| formula | space group | method | result |
|---|---|---|---|
| Na₃Fe(AsO₄)(BO₃) | P2₁/m, #11 | r²SCAN+U | magnetic moment 0.00 μB per atom |
| Ba₂IrAu | P2₁/m, #11 | r²SCAN | reflectance (450 nm) 42 %; reflectance (550 nm) 40 %; reflectance (633 nm) 40 %; reflectance (650 nm) 40 % |
| Li₂Co₁₂P₇ | P6̄, #174 | r²SCAN | bulk modulus 194 GPa |
| Y₂VO₅ | P2₁2₁2₁, #19 | r²SCAN+U | electron mass (along a) 2.2 m_e |